At the a search for hops corrected in HSE06 (with a learned potential, which alone relaxed some or all structures) level, CaCu2O3 (No. 59) (ion: O, by: vacancy, directions: 1) shows a HSE06 migration energy for vacancy-mediated O diffusion along the most favorable pathway of 0.87 eV. At the r2SCAN meta-GGA level, HfN2 (Pa-3) shows a theoretical min. direct gap of 2.35 eV. At the r2SCAN+rVV10 level, Ge4Se14Y5 (No. 2) shows a rigidity modulus of 14 GPa and an E of 37 GPa. At the r2SCAN+rVV10 level, RuSSb (No. 4) shows a V/N of 18.4 Å³/atom. According to r2SCAN meta-GGA, a (110)-oriented LaNiSi surface (No. 109) (spin-unpolarized) has a work function φ of 3.32 eV. At the r2SCAN+D4 level, a (11-2)-oriented Au5Bi2Sb4 surface (No. 15) shows a work function φ of 4.48 eV. According to r2SCAN meta-GGA, Ni2Pd3Pt5 (No. 123) has a max. atomic moment of 1.05 μB, a saturation magnetic polarisation Js of 0.40 T, a magnitude of the spin polarization at the Fermi level of 56 % and a min(E_non-FM) − EFM of 42 meV per magnetic atom. At the r2SCAN+rVV10 level, GeNb4Se8 (No. 160) shows a formation energy per atom of -0.91 eV atom⁻¹. According to r2SCAN+rVV10, AlCuMg2Se4 (No. 31) has a theoretical bandgap of 2.02 eV. According to r2SCAN meta-GGA, a neutral O vacancy in LiBiW2O8 (P2/c) (O-rich) has an E_f of 4.70 eV. According to r2SCAN meta-GGA, a (101)-oriented B2Ru2Y surface (No. 70) has a work function φ of 3.81 eV. According to r2SCAN+rVV10, a (010)-oriented Ga2S2Se surface (No. 36) has an ionization energy of 6.58 eV. According to r2SCAN meta-GGA, AsCrNb10Te15V (No. 6) (remark: the magnetic order is undecided) has a total magnetic moment per atom of 0.00 Bohr magnetons per atom. At the r2SCAN meta-GGA level, InPd5Ti3 (No. 129) shows a total magnetic moment per atom of 0.00 Bohr magnetons per atom. According to r2SCAN meta-GGA, Ca4Nb2O9 (No. 14) has a formation energy per atom of -3.24 eV atom⁻¹. According to r2SCAN+rVV10, the (111) surface of Ni9As8 (Fm-3m) (no spin) has an E_surf of 1.27 J/m2. At the r2SCAN+U level, Al2O6SiZn (No. 146) shows a total magnetic moment per atom of 0.00 Bohr magnetons per atom. At the r2SCAN+U level, BCa8Ni15O40 (No. 1) shows a theoretical bandgap of 0.13 eV. According to r2SCAN meta-GGA, O12Sb5Sc3 (No. 217) has a Wulff-averaged surface energy of 0.77 J/m2, a flatness of the equilibrium crystal habit of 1, an elongation of the crystal's equilibrium form of 1, a Wulff crystal sphericity of 0.96 and a nanoparticle formation energy (size 5 nm) of -2.230 eV atom⁻¹. At the r2SCAN meta-GGA level, O2Zr3 (No. 167) shows a V/N of 14.4 Å³/atom. At the optB86b-vdW level, Na2MgSbI (P4/nmm) shows a crystallographic density Dx of 3.54 g/cm³ and an energy relative to the most stable decomposition products of 18 meV/atom. According to r2SCAN+rVV10, KNO3 (No. 167) has a crystallographic density Dx of 2.05 g/cm³, an energy relative to the most stable decomposition products of 42 meV/atom and a cohesive energy of 3.93 eV atom⁻¹. As measured, KNO3 (Pnma) has a cohesive energy of 3.7396 eV per atom (298 K). As measured, KNO3 (orthorhombic, Pnma) has a density of 2.11 g/cm³ (298 K). At the r2SCAN meta-GGA level, LiNb7O12 (No. 14) shows a total magnetic moment per atom of 0.00 Bohr magnetons per atom. At the r2SCAN meta-GGA level, the (100) surface of FeSi-type RuSi (P213) shows an E_surf of 2.27 J/m2. At the r2SCAN+U level, CeO6OsRa2 (No. 225) shows a theoretical bandgap of 0.80 eV. According to HSE06 hybrid DFT, Rb5AgP2 (P63/mmc) has a theoretical min. direct gap of 1.09 eV and a theoretical band gap including spin-orbit coupling of 0.87 eV. According to r2SCAN meta-GGA, a (130)-oriented BaMgO2 surface (No. 63) has an E_surf of 0.76 J/m2. According to r2SCAN meta-GGA, O4PbSe (No. 88) has a crystallographic density Dx of 6.75 g/cm³, an energy relative to the most stable decomposition products of 11 meV/atom and a cohesive energy of 3.82 eV atom⁻¹. In the lab, O4PbSe (P21/c) shows a density of 6.37 g/cm³ (293 K). At the HSEsol level, AsBiIn2O6 (No. 146) shows a total magnetic moment per atom of 0.00 Bohr magnetons per atom. At the DFT-LDA level, a (010)-oriented orthorhombic MgN2Si surface (No. 33) shows an E_surf of 2.30 J/m2. At the r2SCAN meta-GGA level, HgHf2S4 (P-3m1) shows a total magnetic moment per atom of 0.00 Bohr magnetons per atom. At the r2SCAN meta-GGA level, the (110) surface of Zn18Ga3Al20As19S20 (Cm) shows an E_surf of 0.81 J/m2.